DFT results

1. Ag10InSn (C2/m, monoclinic), biaxially strained by -3% in the (001) plane: DFT-r2SCAN mean in-plane stress, positive in tension -1.899 GPa
2. ordered Mg0.4Cd0.2Zn0.4O (I-4m2, tetragonal): DFT-PBEsol (remark: without LO-TO splitting) highest zone-center phonon frequency 609 cm-1